{"compound": "CaZnO2", "space_group": "R-3m", "system": "R-3m configuration, 38% heteroatomic pairs", "method": "r²SCAN", "calculated density [g/cc]": 4.937, "nearest-neighbor distance averaged over all atoms [angstrom]": 2.238, "unit-cell edge length a [angstrom]": 3.225, "unit-cell parameter c [angstrom]": 61.60}
{"compound": "ZrV2TaSi8", "space_group": "C222", "method": "r²SCAN", "calculated density [g/cc]": 5.873, "nearest-neighbor distance averaged over all atoms [angstrom]": 2.526, "unit-cell edge length a [angstrom]": 4.736, "b [angstrom]": 8.581, "unit-cell parameter c [angstrom]": 8.330, "avg. NN distance at the V site (14 neighbors) [angstrom]": 2.833}
{"compound": "TiCr3O6", "space_group": "R3", "method": "PBEsol", "calculated density [g/cc]": 5.231, "nearest-neighbor distance averaged over all atoms [angstrom]": 1.948, "unit-cell edge length a [angstrom]": 4.884, "unit-cell parameter c [angstrom]": 13.82, "avg. NN distance at the Cr site (6 neighbors) [angstrom]": 1.979}
{"compound": "YScIn2N4", "space_group": "P-1", "method": "PBE", "calculated density [g/cc]": 6.637, "nearest-neighbor distance averaged over all atoms [angstrom]": 2.304, "unit-cell edge length a [angstrom]": 5.799, "b [angstrom]": 6.646, "unit-cell parameter c [angstrom]": 6.649}
{"compound": "Cs2CuSbBr6", "space_group": "P4/mmm", "method": "PBEsol", "calculated density [g/cc]": 4.788, "nearest-neighbor distance averaged over all atoms [angstrom]": 2.862, "unit-cell edge length a [angstrom]": 5.494, "unit-cell parameter c [angstrom]": 10.69, "avg. NN distance at the Sb site (6 neighbors) [angstrom]": 2.761}
{"compound": "Sc2NbO5", "space_group": "Cmc2_1", "method": "PBEsol", "calculated density [g/cc]": 4.231, "nearest-neighbor distance averaged over all atoms [angstrom]": 1.994, "unit-cell edge length a [angstrom]": 3.968, "b [angstrom]": 10.03, "unit-cell parameter c [angstrom]": 10.36, "avg. NN distance at the Nb site (6 neighbors) [angstrom]": 2.046}
{"compound": "SnBi2S2Te2", "space_group": "I-4m2", "method": "PBE", "calculated density [g/cc]": 6.684, "nearest-neighbor distance averaged over all atoms [angstrom]": 2.936, "unit-cell edge length a [angstrom]": 6.126, "unit-cell parameter c [angstrom]": 11.33, "avg. NN distance at the Bi site (6 neighbors) [angstrom]": 3.046}
{"compound": "bcc aluminum", "lab value": "Al (fcc, Fm-3m): density 2.7 g/cm³", "method": "PBE", "calculated density [g/cc]": 2.648, "nearest-neighbor distance averaged over all atoms [angstrom]": 2.801, "unit-cell edge length a [angstrom]": 3.235, "shortest interatomic distance involving Al [angstrom]": 2.801}